- Fe2 Mg1 Nb1 P2 (P4/nmm), double counting: fixed, bands: r2scan, kelvin: 600: r2SCAN+DMFT at 600 K with a fixed double counting, paramagnetic PM-state E_gap (DMFT) 0.0 eV, largest long-time local moment (z component, paramagnetic DMFT) 0.83 μB, maximum DMFT instantaneous local moment √⟨m_z²⟩ 1.89 μB
- B1 Mn3 (Cmcm), double counting: fixed, bands: r2scan, kelvin: 600: r2SCAN+DMFT at 600 K with a fixed double counting, paramagnetic PM-state E_gap (DMFT) 0.0 eV, local magnetic moment at long times in dynamical mean-field theory 1.78 μB, maximum DMFT instantaneous local moment √⟨m_z²⟩ 2.60 μB
- Mn3 Ti1 W1 Zr1 (P6_3mc), double counting: fixed, bands: pbesol, kelvin: 600: PBEsol+DMFT at 600 K with a fixed double counting, paramagnetic PM-state E_gap (DMFT) 0.0 eV, DMFT mass renormalization 1.94, electronic specific heat coefficient γ per formula unit from dynamical mean-field theory 45.5 mJ/(mol K²), largest long-time local moment (z component, paramagnetic DMFT) 1.04 μB, maximum DMFT instantaneous local moment √⟨m_z²⟩ 2.33 μB
- C1 Mn3 Mo1 (P4/mmm), double counting: fixed, bands: r2scan, kelvin: 600: r2SCAN+DMFT at 600 K with a fixed double counting, paramagnetic PM-state E_gap (DMFT) 0.0 eV, local magnetic moment at long times in dynamical mean-field theory 3.29 μB, DMFT instantaneous local magnetic moment 3.56 μB
- Fe5 Mn1 (P6_3mc), double counting: fixed, bands: r2scan, kelvin: 600: r2SCAN+DMFT at 600 K with a fixed double counting, paramagnetic PM-state E_gap (DMFT) 0.0 eV, largest long-time local moment (z component, paramagnetic DMFT) 3.40 μB, maximum DMFT instantaneous local moment √⟨m_z²⟩ 3.61 μB
- CoPd5Si3 (Amm2), double counting: fixed, bands: pbesol, kelvin: 600: PBEsol+DMFT at 600 K with a fixed double counting, paramagnetic PM-state E_gap (DMFT) 0.0 eV, DMFT mass renormalization 1.36, electronic specific heat coefficient γ per formula unit from dynamical mean-field theory 14.2 mJ/(mol K²), largest long-time local moment (z component, paramagnetic DMFT) 0.40 μB, maximum DMFT instantaneous local moment √⟨m_z²⟩ 1.41 μB
- Mg1 N1 Ti3 (Pm-3m): r2SCAN+DMFT at 600 K with a fixed double counting, paramagnetic PM-state E_gap (DMFT) 0.0 eV, DMFT mass renormalization 1.20, maximum DMFT instantaneous local moment √⟨m_z²⟩ 1.62 μB, largest long-time local moment (z component, paramagnetic DMFT) 0.13 μB
- Co2 Zn1 Zr1 (Fm-3m), double counting: fixed, kelvin: 600: PBEsol+DMFT at 600 K with a fixed double counting, paramagnetic PM-state E_gap (DMFT) 0.0 eV, DMFT mass renormalization 1.40, electronic specific heat coefficient γ per formula unit from dynamical mean-field theory 3.3 mJ/(mol K²), largest long-time local moment (z component, paramagnetic DMFT) 0.10 μB, maximum DMFT instantaneous local moment √⟨m_z²⟩ 1.41 μB
- MnTh2CN2 (Immm), double counting: following, bands: pbesol, kelvin: 600: PBEsol+DMFT at 600 K, paramagnetic PM-state E_gap (DMFT) 0.0 eV, local magnetic moment at long times in dynamical mean-field theory 2.73 μB, DMFT instantaneous local magnetic moment 3.09 μB
- C4 Mn1 Sc3 (Immm), double counting: fixed, bands: pbesol, kelvin: 600: PBEsol+DMFT at 600 K with a fixed double counting, paramagnetic PM-state E_gap (DMFT) 0.0 eV, DMFT mass renormalization 2.71, electronic specific heat coefficient γ per formula unit from dynamical mean-field theory 30.4 mJ/(mol K²), largest long-time local moment (z component, paramagnetic DMFT) 1.57 μB, maximum DMFT instantaneous local moment √⟨m_z²⟩ 2.40 μB
- Co2 Pd2 Sn3 Zr3 (I-4m2), double counting: fixed, bands: r2scan, kelvin: 600: r2SCAN+DMFT at 600 K with a fixed double counting, paramagnetic PM-state E_gap (DMFT) 0.0 eV, largest long-time local moment (z component, paramagnetic DMFT) 1.35 μB, maximum DMFT instantaneous local moment √⟨m_z²⟩ 1.69 μB
- Fe3 Ni4 Zn1 (P4/mmm), double counting: fixed, bands: r2scan, kelvin: 600: r2SCAN+DMFT at 600 K with a fixed double counting, paramagnetic PM-state E_gap (DMFT) 0.0 eV, largest long-time local moment (z component, paramagnetic DMFT) 2.28 μB, maximum DMFT instantaneous local moment √⟨m_z²⟩ 2.57 μB
- Al3 Mn1 N4 (Cm), double counting: following, kelvin: 600: PBEsol+DMFT at 600 K, paramagnetic PM-state E_gap (DMFT) 0.0 eV, largest long-time local moment (z component, paramagnetic DMFT) 3.80 μB, maximum DMFT instantaneous local moment √⟨m_z²⟩ 3.94 μB
- Mn3C (P6322), double counting: fixed, bands: r2scan, kelvin: 600: r2SCAN+DMFT at 600 K with a fixed double counting, paramagnetic PM-state E_gap (DMFT) 0.0 eV, local magnetic moment at long times in dynamical mean-field theory 2.24 μB, maximum DMFT instantaneous local moment √⟨m_z²⟩ 2.87 μB
- TiV4W3 (P-4m2), double counting: fixed, bands: r2scan, kelvin: 600: r2SCAN+DMFT at 600 K with a fixed double counting, paramagnetic PM-state E_gap (DMFT) 0.0 eV, DMFT mass renormalization 1.22, largest long-time local moment (z component, paramagnetic DMFT) 0.38 μB
- La4 N5 Ni2 Sr1 (I4/mmm), double counting: fixed, bands: pbesol, kelvin: 600: PBEsol+DMFT at 600 K with a fixed double counting, paramagnetic PM-state E_gap (DMFT) 0.0 eV, DMFT mass renormalization 1.81, electronic specific heat coefficient γ per formula unit from dynamical mean-field theory 29.5 mJ/(mol K²), largest long-time local moment (z component, paramagnetic DMFT) 0.38 μB, maximum DMFT instantaneous local moment √⟨m_z²⟩ 1.10 μB
- Fe7 Ir1 Nb8 Sb8 (F-43m), double counting: fixed, bands: pbesol, kelvin: 600: PBEsol+DMFT at 600 K with a fixed double counting, paramagnetic PM-state E_gap (DMFT) 0.0 eV, DMFT mass renormalization 1.11, electronic specific heat coefficient γ per formula unit from dynamical mean-field theory 15.0 mJ/(mol K²), local magnetic moment at long times in dynamical mean-field theory 0.08 μB, maximum DMFT instantaneous local moment √⟨m_z²⟩ 1.68 μB
- Ba2 La1 Nb4 O15 Ru1 (P4/mbm), double counting: following, bands: pbesol, kelvin: 600: PBEsol+DMFT at 600 K, paramagnetic PM-state E_gap (DMFT) 0.0 eV, DMFT mass renormalization 1.45, electronic specific heat coefficient γ per formula unit from dynamical mean-field theory 8.2 mJ/(mol K²), largest long-time local moment (z component, paramagnetic DMFT) 0.33 μB, maximum DMFT instantaneous local moment √⟨m_z²⟩ 1.37 μB
- Co6 Ge1 W1 (Fm-3m), double counting: fixed, bands: r2scan, kelvin: 600: r2SCAN+DMFT at 600 K with a fixed double counting, paramagnetic PM-state E_gap (DMFT) 0.0 eV, DMFT mass renormalization 1.47, electronic specific heat coefficient γ per formula unit from dynamical mean-field theory 21.7 mJ/(mol K²), largest long-time local moment (z component, paramagnetic DMFT) 0.21 μB, maximum DMFT instantaneous local moment √⟨m_z²⟩ 1.43 μB
- Co6RhPt (Fm-3m), double counting: fixed, bands: pbesol, kelvin: 600: PBEsol+DMFT at 600 K with a fixed double counting, paramagnetic PM-state E_gap (DMFT) 0.0 eV, DMFT mass renormalization 2.30, electronic specific heat coefficient γ per formula unit from dynamical mean-field theory 124.7 mJ/(mol K²), largest long-time local moment (z component, paramagnetic DMFT) 0.90 μB, maximum DMFT instantaneous local moment √⟨m_z²⟩ 1.69 μB
- B1 Ni1 Pd6 (R-3), u: 4.0, double counting: fixed, bands: pbesol, kelvin: 600: PBEsol+DMFT at 600 K with U = 4 eV and a fixed double counting, paramagnetic PM-state E_gap (DMFT) 0.0 eV, DMFT mass renormalization 1.70, electronic specific heat coefficient γ per formula unit from dynamical mean-field theory 30.7 mJ/(mol K²), largest long-time local moment (z component, paramagnetic DMFT) 0.70 μB, maximum DMFT instantaneous local moment √⟨m_z²⟩ 1.11 μB
- Co1 Pd5 Te1 (P4/mmm), double counting: fixed, bands: pbesol, kelvin: 600: PBEsol+DMFT at 600 K with a fixed double counting, paramagnetic PM-state E_gap (DMFT) 0.0 eV, largest long-time local moment (z component, paramagnetic DMFT) 1.93 μB, maximum DMFT instantaneous local moment √⟨m_z²⟩ 2.02 μB
- Ti2C (P-3m1), double counting: fixed, bands: r2scan, kelvin: 600: r2SCAN+DMFT at 600 K with a fixed double counting, paramagnetic PM-state E_gap (DMFT) 0.0 eV, DMFT mass renormalization 1.12, largest long-time local moment (z component, paramagnetic DMFT) 0.10 μB, maximum DMFT instantaneous local moment √⟨m_z²⟩ 1.54 μB
- Al1 Co3 Ni1 Si3 (Pm): r2SCAN+DMFT at 600 K with a fixed double counting, paramagnetic PM-state E_gap (DMFT) 0.0 eV, DMFT mass renormalization 1.49, electronic specific heat coefficient γ per formula unit from dynamical mean-field theory 19.5 mJ/(mol K²), maximum DMFT instantaneous local moment √⟨m_z²⟩ 1.32 μB, largest long-time local moment (z component, paramagnetic DMFT) 0.24 μB